First-principles data

| crystal | space group | case | theory | result |
|---|---|---|---|---|
| ordered Cd₀.₆Zn₀.₄Te | #160 | ε_[11-20] = -1.5%, uniaxial | r²SCAN | energy relative to the unstrained cell 1.100 meV/atom; uniaxial stress, positive in tension -0.726 GPa |
| AlBP2 | P-4m2 | -0.5% biaxial strain in the (001) plane | GGA-PBEsol | energy relative to the unstrained cell 0.543 meV/atom; mean in-plane stress, positive in tension -1.070 GPa |
| NiO₆SrTe | #149 | (0001) biaxial strain, ε = +2.4% | r²SCAN | energy relative to the unstrained cell 12.92 meV/atom; mean in-plane stress, positive in tension 6.398 GPa |
| Br₅Ca₂CdI | #8 | +2.4% strain along [010], no Poisson relaxation | r2SCAN+D3(BJ) | energy relative to the unstrained cell 2.454 meV/atom; uniaxial stress, positive in tension 0.984 GPa |